Calculated properties

When a (110) slab of Pd-Ni-Zn-In compound PdNiZnIn (space group F-43m) (film thickness 10.9 Å) is calculated with GGA-PBEsol, the specific surface energy is 1.2 J m-2.
When Sr2Ca2S3O (space group Imm2) is calculated with HSE (remark: doubtful: the cell and its end members may not have kept one structure), the ΔE_mix vs. I41/amd SrCaO2 and I41/amd SrCaS2 is 114.6 meV atom⁻¹.